{"formula": "W3Se3S2Te", "sg": "Cm", "xc": "vdW-DF-cx", "reciprocal of the direction-averaged inverse hole effective mass [m_0]": 0.876}
{"formula": "C6Cl2N2S4", "sg": "P21/c", "case": "-1.2% (001) biaxial strain", "xc": "LDA", "average electron effective mass [m_0]": 1.66}
{"formula": "Cs2SiCl5Br", "sg": "I4mm", "xc": "GGA-PBEsol", "second-order elastic constant C13 [GPa]": 8.32, "second-order elastic constant C33 [GPa]": 16.83, "second-order elastic constant C44 [GPa]": 7.44, "Poisson's ratio (Voigt–Reuss–Hill average)": 0.271, "isotropic aggregate VP [km s⁻¹]": 2.436, "S-wave velocity of the polycrystalline material [km s⁻¹]": 1.366}
{"formula": "LaAlO", "sg": "P4/nmm", "case": "+2% biaxial strain in the (001) plane, other dimensions held", "xc": "r²SCAN", "average nearest-neighbour interatomic distance [Å]": 2.581, "shortest Al–neighbor distance in the first coordination shell [Å]": 3.006, "first-shell Al bond distance (max.) [Å]": 3.006}
{"formula": "UCoSb2", "sg": "P4/nmm", "xc": "PBEsol+SOC", "remark": "not the ground state", "magnetic moment per atom [μB per atom]": 0.42}
{"formula": "Co3GaGe2", "sg": "P6/mmm", "xc": "GGA-PBEsol", "remark": "without LO-TO splitting", "highest Γ-point phonon frequency [cm^-1]": 347}
{"formula": "HfMn2P2", "sg": "I4/mmm", "xc": "r²SCAN", "cell volume per atom [Å3/atom]": 12.9}
{"formula": "ZrTiCo2", "sg": "Fm-3m", "case": "-2.4% (111) biaxial strain", "xc": "MS2", "density of states N(E) averaged over approximately EF ± 0.2 eV [states/eV per atom]": 0.622, "average vF [10⁵ m/s]": 3.319, "degree of spin polarisation around EF [%]": 56.66, "max. atomic spin moment ms [μ_B]": 1.274}
{"formula": "AlBNP", "sg": "C2/m", "xc": "rev-vdW-DF2", "reciprocal of the direction-averaged inverse hole effective mass [m_0]": 0.704}
{"formula": "KHCl2", "sg": "P21/m", "xc": "rev-vdW-DF2", "remark": "without LO-TO splitting", "highest Γ-point phonon frequency [cm^-1]": 2203}
{"formula": "Ag6HgGa", "sg": "P4/mmm", "xc": "HSE", "cell volume per atom [Å3/atom]": 18.0}
{"formula": "Ga3BN2Sb2", "sg": "Pm", "xc": "GGA-PBEsol", "heat of formation [eV/atom]": -0.14}
{"formula": "Ga5AlP4Sb2", "sg": "P3m1", "xc": "HSE", "calculated direct gap Eg,dir [eV]": 0.162}
{"formula": "chalcopyrite AgGaSe2", "sg": "I-42d", "case": "[110], [001] shear strain component = +2.25%", "xc": "r²SCAN", "reciprocal of the direction-averaged inverse hole effective mass [m_0]": 0.246, "E_strain [meV/atom]": 0.840, "shear component of the stress tensor [GPa]": 0.483}
{"formula": "CsCrSO6", "sg": "P312", "xc": "PET-OMat-S (machine-learned potential)", "second-order elastic constant C44 [GPa]": 12.00, "Poisson's ratio (Voigt–Reuss–Hill average)": 0.339, "isotropic aggregate VP [km s⁻¹]": 4.778, "S-wave velocity of the polycrystalline material [km s⁻¹]": 2.360, "Debye temperature from elastic wave velocities [K]": 319.4}
{"formula": "C13H11Br2N2Sb", "sg": "Cm", "case": "+1% (001) biaxial strain", "xc": "r²SCAN", "first-shell N bond distance (max.) [Å]": 1.354}